Simulation summary

Crystal & Symmetry & Functional & ρλ along the worst axis [×10⁻¹⁶ Ω m²] \\
\hline
ZnPtIr$_2$Sc$_4$ & R$\bar{3}$m & r2SCAN & 17.2 \\
ordered W$_{0.5}$Mo$_{0.5}$NiP$_2$ & P$\bar{6}$m2 & r2SCAN & 21.4 \\
In$_3$MoNb$_{12}$ & Pmmm & r2SCAN & 19.0 \\
Ni$_2$LaAsP & P4/nmm & r2SCAN & 38.3 \\
ZnZr$_4$C$_2$S & P$\bar{6}$m2 & r2SCAN & 44.7 \\
TiAl3-type Ga$_3$Ta & - & r2SCAN & 49.3 \\
NiSnSe4 & Imma & r2SCAN & 244 \\
Au$_2$PdCa$_8$ & Cm & r2SCAN & 32.4 \\